| compound | symmetry | functional | volume per atom [Å³ per atom] |
|---|---|---|---|
| CrMn3Te8 | No. 166 | r²SCAN+rVV10 | 27.0 |
| Ge3SnTe4 | No. 166 | PBEsol | 27.0 |